Simulation summary

According to DFT (PBEsol), the band of the antisymmetric Si-C stretch of CH3 bonded to Si (mixed with the skeletal bend at Si bonded to two C, Cl and O; rock of CH3 bonded to Si; one mode per cell) at the reacting site after the step O-H* + SiMe3Cl → O-SiMe2Cl* + CH4 on α-cristobalite SiO2(101) with 4.9 single silanols per nm² (1.6 nm² cell) (remark: not checked against measurements; the product may have lower forms) has an IR intensity per cell with the field normal to the surface of 0.6 km/mol.

According to r²SCAN+rVV10, the band of the umbrella of CH3 bonded to N (mixed with the antisymmetric deformation of CH3 bonded to Si; 2 modes per cell) at the reacting site after the step SiMe3(NMe2) → SiMe3* + NMe2* on bare Si(100), with buckled dimers (p(2×2)) (1.2 nm² cell) (remark: not checked against measurements; this method's intensities are noisy on Si and Ge, and weak ones by twofold or more; the product may have lower forms) has an IR intensity per cell with the field normal to the surface of 4.9 km/mol.

At the r²SCAN+rVV10 level, the band of the antisymmetric N-H stretch of hydrogen-bonded NH2 bonded to Si (one mode per cell) at the reacting site after the step N-H* + HfCp(NMe2)3 → N-Hf(C5H5)(NMe2)2* + HNMe2 on β-Si3N4(0001) with 6.0 NH2 and 6.0 NH per nm² (1.5 nm² cell) (remark: not checked against measurements; the product may have lower forms) shows an IR intensity per cell with the field normal to the surface of 23 km/mol.